Calculated properties

## a-InGaZnO4 obtained at a quenching rate of 270 K ps⁻¹, Zn atom (bonded to 4 O at 1.87 to 2.14 Å), defect-free quenched configuration #5
r2SCAN results
remark: such values missed their lab check; a learned potential made the glass
quadrupole coupling C_Q of ⁶⁷Zn: 30.2 MHz
field-gradient asymmetry η: 0.77

## normally coordinated O atom near the a-Al2O3/bixbyite In2O3(001) interface, 1.2 Å into the amorphous Al2O3 from interface 1, total charge +1, reaction: O-H → H on another O, sought towards the channel's middle
r2SCAN + harmonic transition-state theory results
remark: one path at one site in one model; only H's modes are counted, with one too many at the saddle; no tunnelling; not checked against measurements
kinetic isotope effect on the forward rate, hydrogen over deuterium (at 125 °C): 1.2
kinetic isotope effect on the forward rate, hydrogen over deuterium (at 400 °C): 1.1

## titanium-doped tetragonal-phase HfO2 (P42/nmc), doping level 6.25% of cation sites, epitaxially strained to the (111) plane of the polar phase at 0% biaxial strain, in its own lowest-energy orientation, single Hf30Ti2O64 SQS
r2SCAN+rVV10 results
remark: this method missed its lab check; the tetragonal cell is distorted, and is tetragonal only on average; functionals disagree widely
mean static permittivity (at fixed strain): 207.1
static permittivity normal to the film (at fixed strain, with its fourfold axis at about 55° to the film's normal): 41.5
lowest principal static permittivity (at fixed strain): 17.7
middle principal static permittivity (at fixed strain): 49.3
highest principal static permittivity (at fixed strain): 554.2

## a-In–Ga–Zn–O with cation ratio In:Ga:Zn = 4:2:3, 96 O atoms, defect-free quenched configuration #4
r2SCAN with semicore states results
remark: such values missed their lab check; a learned potential made the glass
mean size of the quadrupole coupling C_Q of ¹⁷O (over all): 3.32 MHz
mean size of the quadrupole coupling C_Q of ¹⁷O (over the 35 bonded to 3 metals): 4.67 MHz
mean size of the quadrupole coupling C_Q of ¹⁷O (over the 59 bonded to 4 metals): 2.46 MHz

## the gas-phase ion-pair formation e⁻ + ZrCp(OH)2 → Zr(OH)2⁺ + Cp⁻ + e⁻
B2GP-PLYP-D3(BJ)//ωB97X-D3(BJ) results
remark: not checked against measurements
thermochemical threshold energy at 0 K: 9.03 eV

## sinoite (Si2N2O), O vacancy neighboring C replacing N (V_O–C_N), charge 0, spin 1/2, about C1 symmetry, nucleus: Si with 1 O at 1.63 Å and 3 N at 1.71 to 1.73 Å, 4.43 Å from the atom with the most spin
DD-PBE0 on HSE06 geometries results
remark: the isotropic part lacks core polarization
isotropic ²⁹Si hyperfine coupling a: -6.32 MHz
axial ²⁹Si hyperfine coupling b (A∥ = a + 2b): -0.65 MHz

## gas-phase reaction WO2F2 + SiH4 → WO2HF + SiH3F
PBE0-D3(BJ) results
magnitude of the transition state's imaginary frequency: 243 cm-1
Si-H distance in the transition state (breaking bond): 1.719 Å
W-F distance in the transition state (breaking bond): 2.082 Å
W-H distance in the transition state (forming bond): 1.827 Å
F-Si distance in the transition state (forming bond): 1.873 Å

## amorphous Al2O3 surface with an OH density of 7.2 nm⁻², reaction OctSH → C8H17S* + H* (by S-H scission; OctSH = 1-octanethiol), 2.22 nm² supercell
r2SCAN+rVV10 results
remark: one patch of a glass that a learned potential made; the slab has a lower form
Bader charge of the reacting O atom at the transition state: -1.60 e
Bader charge of the reacting Al atom at the transition state: 2.57 e
Bader charge of the reacting S atom at the transition state: -0.65 e
Bader charge of the reacting H atom at the transition state: 0.47 e

## two-atom system of uncharged K and Ga in free space, lowest state found, referenced to the free atoms
scalar-relativistic ωB97M-V results
remark: not checked against measurements
interaction energy (1.1 Å apart): 65.15 eV
interaction energy (1.2 Å apart): 44.20 eV
interaction energy (1.3 Å apart): 30.22 eV
interaction energy (1.4 Å apart): 20.92 eV
interaction energy (1.5 Å apart): 14.68 eV
interaction energy (1.6 Å apart): 10.45 eV

## B1 MgO, Co in an interstitial position (Co_i)
DD-RSH-CAM results
distance from the Co atom to its nearest neighbour, O (charge +3): 1.74 Å
distance from the Co atom to its nearest neighbour, O (charge +2): 1.87 Å
distance from the Co atom to its nearest neighbour, O (charge +1): 1.75 Å
distance from the Co atom to its nearest neighbour, O (charge 0): 1.78 Å
distance from the Co atom to its nearest neighbour, O (charge -1): 1.86 Å

## the gas-phase reaction Ni(tmeda)Cl2 → Ni(CH3N(CH2)CH2CH2N(CH3)CH3)Cl + HCl, tmeda: tetramethylethylenediamine
transition-state theory on ωB97M(2)//PBE0-D3(BJ) with Lindemann falloff results
remark: the same calculation in ωB97M-V missed its lab check on main-group rates; the saddle lies below the separated products; a ground state's spin is unsure; a bond opens before this saddle, over an unknown barrier
log10 of an upper bound on the rate constant in s⁻¹ (300 °C, in 100 Pa of N2): -5.9

## solid Ru(C5Me5)(S2CNMe2)(CO), molecular solid, P-1, 4 f.u. per primitive cell
PBE0-D4//rev-vdW-DF2 results
remark: the same calculation in rev-vdW-DF2 missed its lab check on differences between like compounds
static sublimation energy (no vibrations): 118.9 kJ/mol
sublimation enthalpy at 298 K (estimated as the static energy minus 2RT): 113.9 kJ/mol
D4 dispersion part of the static sublimation energy: 120.6 kJ/mol